DFT results

BaLaZn$_4$ (P6/mmm, No. 191) / r2SCAN meta-GGA / cell parameter a: 4.717 angstrom / c-axis lattice parameter: 7.910 angstrom / crystal density: 5.858 g/cm^3 / mean NN distance: 2.944 angstrom / mean interatomic distance between zinc and its 7 nearest neighbouring atoms: 2.947 angstrom
ordered Ga$_{0.75}$Al$_{0.25}$As (P3m1, No. 156) / r2SCAN meta-GGA / cell parameter a: 3.998 angstrom / c-axis lattice parameter: 13.17 angstrom / crystal density: 4.881 g/cm^3 / mean NN distance: 2.452 angstrom